Computed values

TiN/o-Hf0.5Zr0.5O2/TiN stack in short circuit ((001)-oriented Pca2_1 film, Ti-terminated (111) electrodes), 8 cation planes thick, ordered alloy, rock-salt TiN strained to fit the film, abrupt single-domain model, polarization counted from cubic fluorite, with 1/2 N added for each outermost cation at its top interface, at the bottom electrode / TASK on r2SCAN+rVV10 geometries (remark: the same calculation in r2SCAN+rVV10 missed its lab check; a band edge is near the Fermi level in r2SCAN+rVV10, so carriers may spill into the film; includes any change in the interface's bonding) / change in electron barrier height on polarisation reversal (pointing away from the electrode minus towards it) 0.41 eV
clean InP(001) with the (2×4) mixed-dimer reconstruction, reaction AsH3(g) → AsH2* + H* (dissociative adsorption; AsH2 goes to the In atom and H to the P atom) at the two atoms of one dimer (bare In and bare P), in-plane supercell area 2.77 nm² / ωB97M-V//r2SCAN+rVV10 (remark: r2SCAN+rVV10 missed its lab check on barriers) / surface reaction barrier from the adsorbed reactant, E_act 1.12 eV / transition-state energy relative to the separated reactants 0.60 eV / barrier for the reverse reaction 1.68 eV
L12 ZrRh3 (space group #221) / TASK (remark: not checked against measurements) / spin-summed Fermi surface area 42.2 Å⁻² / average carrier speed at the Fermi level 5.85 ×10⁵ m/s / DOS at EF 0.791 states/(eV atom)
clean Co(0001), reaction [C4H7O]* + HfCl4 → Cl* + [C4H7O]HfCl3* at a full inhibitor layer of butanal (bound by butanal → C4H7O* + ½ H2; 6.1 per nm²), 1.47 nm² periodic slab, gas held at 10 Pa / transition-state theory on r2SCAN+rVV10 (remark: not checked against measurements; a higher saddle may lie on the way; from a constrained structure, not a true saddle; the top may be a constrained point on the way into the layer; with estimated vibrations) / Arrhenius parameter Ea for the rate constant from the adsorbed state at 250 °C 2.70 eV / log10 of the prefactor of the reaction from the adsorbed state in s⁻¹ at 250 °C 12.1 / log10(k/s⁻¹) from the adsorbed state at 250 °C -13.9 / log10 of the reverse rate constant in s⁻¹ at 250 °C 8.8 / log10 of forward reaction events per site per second at 250 °C, disregarding the reverse reaction -23.9
clean Mo(110), reaction [C5H7O2]* + Hf(NMe2)4 → NMe2* + [C5H7O2]Hf(NMe2)3* (Hf(NMe2)4 = tetrakis(dimethylamido)hafnium) at a full inhibitor layer of acetylacetone (enol) (bound by Hacac → C5H7O2* + ½ H2; 3.3 per nm²), in-plane cell area 1.54 nm² / r2SCAN+rVV10 (remark: not checked against measurements) / reaction energy from the separated reactants to the adsorbed products 1.24 eV
exchange reaction RhCl3(g) + BH3(g) → RhHCl2(g) + BH2Cl(g) / r2SCAN-D4//ωB97X-D3(BJ) (remark: not checked against measurements; a ground state's spin is unsure; part of the path wasn't followed, so the barrier may be higher) / transition-state enthalpy at 298 K (relative to the separated reactants, triplet path) -91.5 kJ/mol
amorphous HfO2 with 6.7 OH per nm², O atom (bonded to C and Al, and to Hf of the surface) of intact adsorbed AlMe2(OiPr), coverage 0.84 per nm² / r2SCAN ΔSCF on r2SCAN+rVV10 geometries (remark: its lab check passed, but had no case like this; one small patch, and a learned potential made the glass) / O 1s binding energy (referenced to the vacuum level of the adsorbate-free surface, calibrated to one measured line) 535.88 eV / XPS chemical shift of O 1s from the substrate component 1.53 eV / initial-state contribution to the O 1s core-level shift relative to the substrate peak 0.66 eV / final-state term of ΔEB(O 1s) relative to the substrate peak 0.87 eV
amorphous multicomponent oxide with In, Ga and Zn cations in a mole ratio of 10:1:1, In atom (bonded to 6 O; 3.05 Å from the defect) at an O vacancy holding two H (charge 0; as two H on metals; the missing O was bonded to 4 In; nearest metals In at 2.1 Å, In at 2.2 Å, In at 2.3 Å, In at 2.3 Å and In at 3.4 Å) / LAK on r2SCAN geometries (remark: such values missed their lab check, which had only other elements; a learned potential made the glass) / C_Q (e²qQ/h) of ¹¹⁵In 244 MHz
aqueous Ge(GeH3)3-H + HF2⁻ reaction (Ge–H scission in a cluster model of Ge), extra explicit H2O: 3, etchant: 1 mol/L, pathway: direct, no adduct / ωB97M-V/SMD//B3LYP-D4 (remark: this method missed its lab check) / ΔE_elec of the reactant complex vs. separated reactants -26.0 kJ mol⁻¹ / electronic energy of the transition state relative to the separated reactants (Ge-F forms, Ge-H breaks and H transfer) 82.4 kJ/mol / Eel(product complex) − Eel(separated reactants) -14.0 kJ mol⁻¹
SiMe4 adsorbed on bare AlN(10-10), coverage 1.08 per nm², intact / ωB97M-V//r2SCAN+rVV10 (remark: not checked against measurements; at best metastable, as a reacted form is lower in r2SCAN+rVV10) / binding energy to the surface (negative if bound) -1.02 eV
SrHg2 (space group P6/mmm), r2SCAN structure / HSE06 + Boltzmann transport with a constant mean free path (remark: the same calculation in r2SCAN missed its lab check; the lattice has imaginary phonons at 295 K in one or more functionals) / apparent carrier conc. n_Hall at 295 K (from magnitude of avg. RH) 2.36 ×10²² cm⁻³ / carrier Hall mobility normalised to a mean free path of 1 nm at 295 K 1.58 cm²/(V s)
T-phase (P4mm) PbTiO3 (001) layer between two grounded Pt (001) contacts, 17 cation planes thick, ending in PbO, fcc Pt strained to fit the film, abrupt single-domain model, with Ca in place of all the outermost cations at its top interface, polarized away from the top interface, at the interface that the polarization points toward / r2SCAN+rVV10 (remark: not checked against measurements) / interfacial Pb–Pt contact density (Pb in the film, Pt in the electrode) 6.6 per nm² / d_min(Pb_film–Pt_electrode) 2.67 Å / mean separation of film Pb and electrode Pt atoms in contact across the interface 2.67 Å